DFT results

formula  system  method  remark  isotropic HFCC (183W) of the atom with the largest spin population, charge state 0 [MHz]
Se vacancy with added F near the interface of amorphous HfO2 on monolayer WSe2  at a depth of 1.6 Å in single-layer WSe<sub>2</sub> from interface 1  HSE06+D3(BJ)  one site in one model; this method missed its lab check  12.6